elementary step PtCl(CO)* → Pt(CO)* + Cl* on the Si-terminated (011) surface of PtSi (axes b < a < c) by rev-vdW-DF2 -> Pt-Cl distance in the transition state (breaking bond) 2.81 Å, magnitude of the transition state's imaginary frequency (rigid slab) 30 cm-1, net Bader charge on the adsorbate in the transition state -1.03 e, zero-point correction to the forward barrier 0.00 eV